Computed values

Within r2SCAN, Br1 Cl2 Li7 O2 (I4/mmm) (remark: without LO-TO splitting) is found to have a top zone-centre optical mode of 606 cm^-1.